DD-RSH-CAM run on wurtzite AlN (P63mc), Bi on Al's site finished: shortest Bi–N separation, defect charge -1 = 2.22 Å, displacement of Bi from the lattice site in charge state -1 = 0.27 Å, shortest Bi–N separation, defect charge -2 = 2.25 Å, displacement of Bi from the lattice site in charge state -2 = 0.39 Å, shortest Bi–N separation, defect charge -3 = 2.38 Å, displacement of Bi from the lattice site in charge state -3 = 0.43 Å